Simulation summary

Calculations on the tetragonal WRuNi$_2$ (100) surface (I$\bar{4}$m2) (5.5 Å slab) with DFT-r2SCAN yield a mean distance to the nearest neighbour of 2.505 Å, a distance between the film's outermost nuclei of 3.843 Å and a shortest distance between two atoms of 2.462 Å.
Calculations on the hexagonal Mg$_6$ZnIn$_2$ (10$\bar{1}$0) surface (P$\bar{6}$2m) (14.0 Å slab) with DFT-r2SCAN yield a mean distance to the nearest neighbour of 2.884 Å, a distance between the film's outermost nuclei of 12.04 Å and a shortest distance between two atoms of 2.757 Å.
With DFT-r2SCAN, we obtain for the tetragonal Sc$_2$Cu$_2$Sn (101) surface (P4/mbm) (9.3 Å slab) a mean distance to the nearest neighbour of 2.582 Å, a distance between the film's outermost nuclei of 8.572 Å and a shortest distance between two atoms of 2.406 Å.
Calculations on a 2D form of monoclinic Zr$_2$Sn$_2$S$_7$Se (Pm) (layer number N = 1) with HSE06+D3 yield a mean distance to the nearest neighbour of 2.548 Å, a height between the outermost atoms of 3.052 Å, a lattice constant a of 6.441 Å and a lattice constant b of 7.323 Å.
With DFT-HSE06, we obtain for the (010) surface of Rb2SrSn2Se4 (C2/m) (6.3 Å film) a mean distance to the nearest neighbour of 2.794 Å, a distance between the film's outermost nuclei of 4.236 Å and a shortest distance between two atoms of 2.457 Å.
With DFT-r2SCAN, we obtain for the orthorhombic Ba$_5$ZnIn$_2$ (010) surface (Pbam) (21.2 Å slab) a mean distance to the nearest neighbour of 3.509 Å, a distance between the film's outermost nuclei of 20.87 Å and a shortest distance between two atoms of 3.269 Å.
With DFT-HSE06, we obtain for a (100) slab of orthorhombic potassium cuprate(III) (Cmcm) (4.5 Å slab) a mean distance to the nearest neighbour of 1.985 Å, a distance between the film's outermost nuclei of 2.554 Å and a shortest distance between two atoms of 1.802 Å.
With DFT-HSE06, we obtain for the (11-20) surface of Ca2MgO3 (P-3m1) (8.1 Å film) a mean distance to the nearest neighbour of 2.170 Å, a distance between the film's outermost nuclei of 6.610 Å and a shortest distance between two atoms of 1.996 Å.
With DFT-r2SCAN, we obtain for the tetragonal PtIn$_2$ (101) surface (I4/mcm) (10.6 Å slab) a mean distance to the nearest neighbour of 2.757 Å, a distance between the film's outermost nuclei of 9.364 Å and a shortest distance between two atoms of 2.690 Å.
Calculations on the monoclinic PbSnSTe (010) surface (P2$_1$/m) (10.8 Å slab) with DFT-HSE06 yield a mean distance to the nearest neighbour of 2.738 Å, a distance between the film's outermost nuclei of 8.923 Å and a shortest distance between two atoms of 2.447 Å.
Calculations on the tetragonal Hf$_2$Sb (001) surface (I4/mmm) (4.7 Å slab) with DFT-r2SCAN yield a mean distance to the nearest neighbour of 2.888 Å, a distance between the film's outermost nuclei of 2.845 Å and a shortest distance between two atoms of 2.845 Å.
Calculations on the tetragonal Pt$_8$In (100) surface (I4/mmm) (8.4 Å slab) with DFT-r2SCAN yield a mean distance to the nearest neighbour of 2.705 Å, a distance between the film's outermost nuclei of 6.917 Å and a shortest distance between two atoms of 2.690 Å.
Calculations on the monoclinic Sr$_2$Ru$_3$O$_8$ (110) surface (C2/m) (16.2 Å slab) with DFT-r2SCAN yield a mean distance to the nearest neighbour of 2.023 Å, a distance between the film's outermost nuclei of 15.12 Å and a shortest distance between two atoms of 1.778 Å.
With DFT-r2SCAN, we obtain for the (001) surface of Pd4Al (P213) (13.2 Å film) a mean distance to the nearest neighbour of 2.571 Å, a distance between the film's outermost nuclei of 12.44 Å and a shortest distance between two atoms of 2.418 Å.
Calculations on the trigonal GaSiO$_3$ (11$\bar{2}$0) surface (P$\bar{3}$1m) (7.0 Å slab) with DFT-HSE06 yield a mean distance to the nearest neighbour of 1.744 Å, a distance between the film's outermost nuclei of 6.399 Å and a shortest distance between two atoms of 1.629 Å.
With DFT-PBEsol, we obtain for a (001)-cut slab of yttrium oxide (≈13 Å thick, Y → Lu substitution at the outermost Y sites) a mean distance to the nearest neighbour of 2.174 Å, a height between the outermost atoms of 11.43 Å and a distance from a replaced site to the nearest atom of the rest of the film of 2.041 Å.
With DFT-r2SCAN, we obtain for the trigonal Ni$_2$CuIn$_2$ (10$\bar{1}$0) surface (P$\bar{3}$m1) (3.6 Å slab) a mean distance to the nearest neighbour of 2.433 Å, a distance between the film's outermost nuclei of 2.665 Å and a shortest distance between two atoms of 2.359 Å.
With DFT-r2SCAN, we obtain for the tetragonal CaMgLa$_2$ (110) surface (P4/mmm) (8.5 Å slab) a mean distance to the nearest neighbour of 3.401 Å, a distance between the film's outermost nuclei of 5.922 Å and a shortest distance between two atoms of 3.206 Å.
Calculations on a 2D form of monoclinic AsP$_3$ (Cm) (4-layer-thick film) with r2SCAN+D3(BJ) yield a mean distance to the nearest neighbour of 2.274 Å, a height between the outermost atoms of 15.19 Å and a mean spacing of the layers of 4.619 Å.
Calculations on the cubic rhenium ditelluride (001) surface (Pa$\bar{3}$) (9.8 Å slab) with DFT-r2SCAN yield a mean distance to the nearest neighbour of 2.631 Å, a distance between the film's outermost nuclei of 8.235 Å and a shortest distance between two atoms of 2.573 Å.
With DFT-r2SCAN, we obtain for the (100) surface of NbNiAl2 (I-4m2) (7.5 Å film) a mean distance to the nearest neighbour of 2.506 Å, a distance between the film's outermost nuclei of 6.086 Å and a shortest distance between two atoms of 2.412 Å.
Calculations on a (001)-cut slab of CoCr$_2$Te$_4$ (around 12 Å in thickness, indices relative to the ordered structure's axes, outermost Te exchanged for Se) with DFT-PBEsol yield a mean distance to the nearest neighbour of 2.486 Å, a height between the outermost atoms of 10.39 Å and a distance from a replaced site to the nearest atom of the rest of the film of 2.286 Å.
Calculations on the tetragonal Cs$_2$PbF$_2$Cl$_2$ (100) surface (I4/mmm) (12.2 Å slab) with DFT-HSE06 yield a mean distance to the nearest neighbour of 2.763 Å, a distance between the film's outermost nuclei of 9.708 Å and a shortest distance between two atoms of 2.267 Å.
With DFT-r2SCAN, we obtain for the trigonal Ta$_4$W$_2$Mo$_3$ (10$\bar{1}$0) surface (P$\bar{3}$m1) (3.9 Å slab) a mean distance to the nearest neighbour of 2.512 Å, a distance between the film's outermost nuclei of 2.376 Å and a shortest distance between two atoms of 2.278 Å.